Calculated properties

With HSE06, we obtain for Cr substituting for Fe in D019 Fe3Sn [P63/mmc] (1 in 18) (remark: doubtful: the cells may differ in a second way, such as a distortion that only some of them made, so their differences needn't come from the stated change) a substitution energy of 0.34 eV.

Calculations on a Mo_{Hg} center in stannite Cu2HgGeS4 [No. 121] (1 out of 4) with HSE06 (remark: doubtful: the moment doesn't fit the electron count, so bands are partly filled on this k-mesh) yield a net spin moment of the cell of 2.25 μB and a largest spin moment on one atom of 1.616 μB.

With OFR2, we obtain for Pd15CuIn4 [No. 123] a density of states within about 0.4 eV of the Fermi level of 0.804 states/eV per atom.

With OFR2, we obtain for SrRh2B2 [No. 70] a density of states within about 0.4 eV of the Fermi level of 0.240 states/eV per atom.

Calculations on Sr3Pd2Sn3 [No. 12] with PBEsol yield a volume of 27.2 Å³ per atom.

With SevenNet-l3i5 (machine-learned potential), we obtain for the (100) surface of MnCo5Zn2 [I4/mmm] (6.0 Å film) a surface energy of 1.44 J/m².

With HSE06, we obtain for the (110) surface of IrRhZnSi [F-43m] (4.2 Å film) a theoretical band gap of 0.00 eV.

Calculations on Ni substituting for Li in LiNbO2 [P63/mmc] (1 in 8) with SCAN+rVV10 yield a net spin moment of the cell of 1 μB and a largest spin moment on one atom of 1.187 μB.

With r2SCAN, we obtain for Li2Bi2ZrO4Se2 [No. 139] a volume of 15.6 Å³ per atom.

Calculations on SrRuAlO6 [No. 149] with r2SCAN yield a theoretical gap between filled and empty levels of 0.000 eV.

With r2SCAN+SOC, we obtain for a C_{Si} (q = 0) center in V4AuSiC2 [No. 187] (32-atom simulation cell, with respect to the elemental phases) a formation energy of 2.62 eV.

Calculations on the (110) surface of RuNi3Al4 [P4/mmm] (6.2 Å film) with r2SCAN+rVV10 yield a work function of 4.87 eV.

Calculations on Ir substituting for Pd in B2 PdCu [Pm-3m] (1 in 16) with optB86b-vdW (remark: doubtful: the average over energy may be far from the value at the Fermi level itself, and can even change the other way) yield a density of states within about 0.4 eV of the Fermi level of 1.104 states/eV per atom.

With rMS-RPBEl, we obtain for a (110)-oriented surface of Au4Ag3Al [No. 123] (t_film = 10.5 Å) (remark: doubtful: it includes the strain energy of another functional's geometry) a surface energy of 0.89 J/m².

With HSE06, we obtain for a (110)-oriented surface of gadolinium chromate(V) zircon (t_film = 5.1 Å) a largest spin moment on one atom of 6.922 μB.

Calculations on Ru substituting for Ti in Ti2C [I41/amd] (1 in 16) with r2SCAN yield a substitution energy of 1.51 eV.

Calculations on a (101)-oriented surface of Ag2TeI4 [No. 87] (t_film = 11.0 Å) with optB88-vdW yield an ionization potential of 5.70 eV.

Calculations on Sr2Ir4GeSb3 [No. 115] with SOGGA (remark: doubtful: the average over energy may be far from the value at the Fermi level itself, and can even change the other way) yield a density of states within about 0.4 eV of the Fermi level of 0.549 states/eV per atom.

With PET-MAD-S 1.6 (machine-learned potential), we obtain for a Zr_{Pb} (q = 0) center in Zr5Pb3Se [No. 193] (36-atom simulation cell, with respect to the elemental phases) a formation energy of 1.64 eV.

Calculations on a (10-10) slab of IrPt2 (approx. thickness: 12 Å, orientation: {211} (parent cubic basis), substitution: Ag for outermost Pt) with PBEsol yield a mean distance to the nearest neighbour of 2.672 Å, a height between the outermost atoms of 11.35 Å and a distance from a replaced site to the nearest atom of the rest of the film of 2.805 Å.

Calculations on Cs5KH4F2 [No. 12] with r2SCAN+D3(BJ)-ATM+SOC yield a hole mass (harmonic mean over directions) of 1.115 m_e and an energy of mixing from K3H2F and Cs3H2F in the Immm structure of 12.76 meV/atom.

Calculations on H substituting for O (6-fold site) in BaNb4O6 [P4/mmm] (1 in 24) with PBEsol yield a density of states within about 0.4 eV of the Fermi level of 0.258 states/eV per atom.

Calculations on Co3Si3Ge [Cm] with HSE06 (remark: doubtful: the cell and its end members may not have kept one structure) yield an energy of mixing from Co3Ge4 and Co3Si4 in the C2/m structure of -5.190 meV/atom.

With r2SCAN, we obtain for a V_{Ir} (q = 0) center (site 2 of 7) in Fe3Ir13 [No. 38] (32-atom supercell) (remark: doubtful) a net spin moment of the cell of 19.29 μB.